{"compound": "hafnium(IV) oxide (HfO2)", "space_group": "Pca2_1", "system": "Y(Hf)-v(O) associate, charge 0, spin 1/2, on the O site with 3 Hf at a mean 2.10 Å, about C1 symmetry, nucleus: Hf with 6 O at 2.03 to 2.20 Å, with the most spin", "method": "r2SCAN on HSE06 geometries", "remark": "hardly checked against measurements for such a metal; the electron may be partly the host's own; the orbital term is left out, and may be large; the isotropic part lacks core polarization", "A_iso(¹⁷⁷Hf) [MHz]": 146, "¹⁷⁷Hf anisotropic hyperfine parameter b (A∥ = a + 2b) [MHz]": 10.2}